Crystal & Space group & Theory & ΔHf [eV atom⁻¹] \\
\hline
hexagonal ReMo3S8 & P-6m2, #187 & rev-vdW-DF2 & -0.87 \\